{"formula": "CsFMoO₃", "sg": "P4̄2₁m, no. 113", "xc": "HSE06, on r²SCAN+rVV10's cells", "ΔEg (HSE06) at 1% in-plane tensile strain [meV]": 153}